Calculated properties

Compound	Symmetry	Case	Theory	Result
IrCu₂Al	I4/mmm	in the NiCu₂Al lattice	GGA-PBEsol	resistivity times mean free path, ρλ (in the basal plane) 9.657 10⁻¹⁶ Ω m²; resistivity times mean free path, ρλ (along c) 6.346 10⁻¹⁶ Ω m²
CaMgLi	I4mm	-	r2SCAN meta-GGA	resistivity times mean free path, ρλ (in the basal plane) 13.43 10⁻¹⁶ Ω m²; resistivity times mean free path, ρλ (along c) 13.04 10⁻¹⁶ Ω m²
CaRhSi₃	I4mm	-	GGA-PBEsol	resistivity times mean free path, ρλ (in the basal plane) 16.25 10⁻¹⁶ Ω m²; resistivity times mean free path, ρλ (along c) 13.38 10⁻¹⁶ Ω m²; Poisson's ratio (Hill average) 0.334; longitudinal speed of sound in a polycrystal 6.129 km/s; transverse speed of sound in a polycrystal 3.059 km/s; elastic Debye temperature 398.3 K
ZnAg	R3̄m	-	r2SCAN meta-GGA	resistivity times mean free path, ρλ (in the basal plane) 8.587 10⁻¹⁶ Ω m²; resistivity times mean free path, ρλ (along c) 8.358 10⁻¹⁶ Ω m²
HfWNbC₃	I4mm	-	GGA-PBEsol	resistivity times mean free path, ρλ (in the basal plane) 8.039 10⁻¹⁶ Ω m²; resistivity times mean free path, ρλ (along c) 7.956 10⁻¹⁶ Ω m²; Poisson's ratio (Hill average) 0.231; longitudinal speed of sound in a polycrystal 6.926 km/s; transverse speed of sound in a polycrystal 4.096 km/s; elastic Debye temperature 606.3 K
Pt	R3̄m	-	r2SCAN meta-GGA	resistivity times mean free path, ρλ (in the basal plane) 3.797 10⁻¹⁶ Ω m²; resistivity times mean free path, ρλ (along c) 6.290 10⁻¹⁶ Ω m²
RuCu₅	R32	-	GGA-PBEsol	resistivity times mean free path, ρλ (in the basal plane) 11.89 10⁻¹⁶ Ω m²; resistivity times mean free path, ρλ (along c) 18.11 10⁻¹⁶ Ω m²; Poisson's ratio (Hill average) 0.361; longitudinal speed of sound in a polycrystal 5.221 km/s; transverse speed of sound in a polycrystal 2.436 km/s; elastic Debye temperature 358.6 K
TaZnAl₂	I4/mmm	-	r2SCAN meta-GGA	resistivity times mean free path, ρλ (in the basal plane) 14.67 10⁻¹⁶ Ω m²; resistivity times mean free path, ρλ (along c) 16.16 10⁻¹⁶ Ω m²